Simulation summary

At the PW6B95-D3(BJ)//ωB97X-D3(BJ) level, the gas-phase protolysis Al(CH3CH(CH3)O)(CH3)2 + HCOOH → Al(CH3CH(CH3)O)(HCOO)(CH3) + CH4 shows a reaction enthalpy at 298 K of -206.9 kJ/mol.